First-principles data

Crystal	Symmetry	experimental value	Method	Clamped-ion permittivity ε∞ computed with the r2SCAN functional
tetragonal MoLa2O6	I4_1/acd, #142	-	r2SCAN	4.21
chalcopyrite MgGeAs2	-	-	r2SCAN	10.01
KYP2O7	Cmcm	-	r2SCAN	2.55
monoclinic La3SbS6	P2_1, #4	-	r2SCAN	7.03
tetragonal SnCdAg2Te4	I-4, #82	-	r2SCAN	11.20
cubic HgMg3Te4	P-43m, #215	-	r2SCAN	6.29
monoclinic PbGe3Se4	Pm, #6	-	r2SCAN	13.57
rhombohedral Sn3SrSe4	R-3m, #166	-	r2SCAN	14.69
triclinic TaBiO4	-	-	r2SCAN	5.61
monoclinic Ga3SiCN3	Pm, #6	-	r2SCAN	5.59
orthorhombic AlSiCN	Pmn2_1, #31	-	r2SCAN	5.37
Ag2PbGeS4	Ama2	-	r2SCAN	7.71
monoclinic SnSiO3	P2/c, #13	-	r2SCAN	3.68
monoclinic CdCu2SiTeSe3	Cm, #8	-	r2SCAN	9.07
monoclinic Zn2Si2As3P	C2, #5	-	r2SCAN	10.58
orthorhombic VBaN2	Cmce, #64	-	r2SCAN	13.78
thortveitite-type In2Si2O7	-	-	r2SCAN	3.22
cubic GaAcO3	Pm-3m, #221	-	r2SCAN	4.49
Li2W2O7	P-1	-	r2SCAN	3.48
orthorhombic AgAsS	Pnma, #62	-	r2SCAN	11.80
pre-perovskite PbTiO3	I4/m	PbTiO3 (P4mm): electronic permittivity = 6.25	r2SCAN	5.31
SrTiSi2O7	Cmcm	-	r2SCAN	3.08
monoclinic YS2H2Cl	P2_1/m, #11	-	r2SCAN	4.06
orthorhombic AgPS	Pnma, #62	-	r2SCAN	9.09
orthorhombic CdCu2SiTe2Se2	Fmm2, #42	-	r2SCAN	9.74
AsN9	P21/c	-	r2SCAN	3.01
monoclinic Ga10Si2O19	Pm, #6	-	r2SCAN	3.11
rhombohedral Rh2O3	R-3c, #167	-	r2SCAN	14.19
Aurivillius-phase Nb2Bi2SrO9	Cmc2_1, #36	-	r2SCAN	5.43
triclinic ZrCa4N4	P-1, #2	-	r2SCAN	5.53
hexagonal Ga2Si3O9	P6_3/mcm, #193	-	r2SCAN	3.22
orthorhombic VMg2O4Cl	Pbcm, #57	-	r2SCAN	3.10